Calculated properties

* MoCoNi2(001) slab (Cmcm), 4.1 Å thick layer: r2SCAN meta-GGA average distance from each atom to its closest neighbor 2.352 Å, extent of the slab's atomic coordinates along the surface normal 2.132 Å, minimum nearest-neighbour distance 2.287 Å
* YAlSi(110) slab (I4_1md), 4.3 Å thick layer: r2SCAN meta-GGA average distance from each atom to its closest neighbor 2.610 Å, extent of the slab's atomic coordinates along the surface normal 2.792 Å, minimum nearest-neighbour distance 2.421 Å